Computed values

With r²SCAN, we obtain for BiIn2AgS2 (I-4m2) a density of 5.863 g/cm³, a mean distance to the nearest neighbour of 2.616 Å, a lattice constant a of 4.379 Å, a lattice constant c of 18.03 Å and a mean distance from the Bi site to its 4 nearest neighbours of 2.844 Å.

Calculations on AlNi6Hf (P-6m2) with r²SCAN yield a density of 9.772 g/cm³, a mean distance to the nearest neighbour of 2.494 Å, a lattice constant a of 5.150 Å, a lattice constant c of 4.125 Å and a mean distance from the Al site to its 12 nearest neighbours of 2.565 Å.

With r²SCAN, we obtain for AgCu4 (I4/m) a density of 9.507 g/cm³, a mean distance to the nearest neighbour of 2.542 Å, a lattice constant a of 5.864 Å, a lattice constant c of 3.678 Å and a mean distance from the Ag site to its 12 nearest neighbours of 2.633 Å.

With GGA-PBEsol, we obtain for Sc2CuAl3 (P-6m2) a density of 3.775 g/cm³, a mean distance to the nearest neighbour of 2.669 Å, a lattice constant a of 4.385 Å, a lattice constant c of 6.193 Å and a mean distance from the Sc site to its 14 nearest neighbours of 2.986 Å.

With r²SCAN, we obtain for BiCa2NaO (P4/mmm) a density of 4.988 g/cm³, a mean distance to the nearest neighbour of 2.579 Å, a lattice constant a of 4.814 Å, a lattice constant c of 4.714 Å and a mean distance from the Bi site to its 12 nearest neighbours of 3.381 Å.

With r²SCAN+rVV10, we obtain for WHfSSe3 (P3m1) a density of 7.927 g/cm³, a mean distance to the nearest neighbour of 2.561 Å, a lattice constant a of 3.445 Å, a lattice constant c of 12.87 Å and a mean distance from the Hf site to its 6 nearest neighbours of 2.583 Å.

With r²SCAN, we obtain for Co3Ag3Se5S (Cm) a density of 6.560 g/cm³, a mean distance to the nearest neighbour of 2.358 Å, a lattice constant a of 6.060 Å, a lattice constant b of 10.49 Å, a lattice constant c of 7.655 Å and a β of the conventional cell of 105.4 °.

Calculations on LiRbS (F-43m) with GGA-PBEsol yield a density of 2.397 g/cm³, a mean distance to the nearest neighbour of 3.037 Å, a lattice constant a of 7.013 Å and a mean distance from the Li site to its 4 nearest neighbours of 3.037 Å.

With r²SCAN, we obtain for IrPTe (Pca2_1) a density of 10.40 g/cm³, a mean distance to the nearest neighbour of 2.429 Å, a lattice constant a of 6.065 Å, a lattice constant b of 6.101 Å, a lattice constant c of 6.056 Å and a mean distance from the P site to its 4 nearest neighbours of 2.427 Å.

With r²SCAN, we obtain for ScPd2Si2 (I4/mmm) a density of 6.518 g/cm³, a mean distance to the nearest neighbour of 2.482 Å, a lattice constant a of 3.990 Å, a lattice constant c of 10.05 Å and a mean distance from the Pd site to its 4 nearest neighbours of 2.427 Å.

Calculations on Cs2Sb2STe3 (P1) with r²SCAN yield a density of 4.242 g/cm³, a mean distance to the nearest neighbour of 2.874 Å, a lattice constant a of 6.824 Å, a lattice constant b of 7.441 Å, a lattice constant c of 7.632 Å and a mean distance from Cs to its 2 nearest neighbours of 3.571 Å.

Calculations on PtPd2Rh3O6 (C2/m) with r²SCAN yield a density of 9.387 g/cm³, a mean distance to the nearest neighbour of 2.003 Å, a lattice constant a of 5.238 Å, a lattice constant b of 9.074 Å, a lattice constant c of 6.296 Å and a β of the conventional cell of 106.1 °.